With r2SCAN+rVV10, we obtain for AgBi<sub>4</sub>Pt<sub>3</sub>Sr<sub>2</sub> (space group P-4m2) a minimum platinum–bismuth bond distance d<sub>min</sub> of 2.69 Å, a minimum silver–bismuth bond distance d<sub>min</sub> of 2.83 Å and a minimum strontium–platinum bond distance d<sub>min</sub> of 3.59 Å.